NiPt2Fe (#99), Zn substitutional on Fe, site fraction 1/8; DFT (PBEsol); density of states N(E) averaged over approximately EF ± 0.4 eV: 1.136 states/eV per atom; spin polarization near the Fermi level: -25.66 %; total spin magnetic moment of the cell: 27.67 μ_B; maximum spin magnetic moment on a single atom: 2.876 μ_B
NiRh5Ta2 (#55); r²SCAN+rVV10; density of states N(E) averaged over approximately EF ± 0.4 eV: 0.606 states/eV per atom
Al5W (#182), Zn substitutional on Al (site 1 of 3), site fraction 1/40; r2SCAN meta-GGA; density of states N(E) averaged over approximately EF ± 0.4 eV: 0.170 states/eV per atom
VMg2O4 (#227), Cl substitutional on O, dopant: Cl, 12.5%; BEEF-vdW; density of states N(E) averaged over approximately EF ± 0.4 eV: 0.353 states/eV per atom; spin polarization near the Fermi level: 100 %; total spin magnetic moment of the cell: 3 μ_B; maximum spin magnetic moment on a single atom: 1.629 μ_B
AuCa (#63); r²SCAN+D3(BJ)-ATM+SOC; density of states N(E) averaged over approximately EF ± 0.4 eV: 0.505 states/eV per atom
CoNb (#194); r²SCAN+SOC; density of states N(E) averaged over approximately EF ± 0.4 eV: 1.127 states/eV per atom
Ba2Al3 (P-1), Hg substituting for Al (site 1 of 2), 1 in 18; DFT (PBEsol); density of states N(E) averaged over approximately EF ± 0.4 eV: 0.628 states/eV per atom
TaRuPd2 (P4/mmm), Mn substituting for Ru, 1 in 8; DFT (PBEsol); density of states N(E) averaged over approximately EF ± 0.4 eV: 0.611 states/eV per atom; spin polarization near the Fermi level: -8.63 %; total spin magnetic moment of the cell: 3.53 μ_B; maximum spin magnetic moment on a single atom: 2.993 μ_B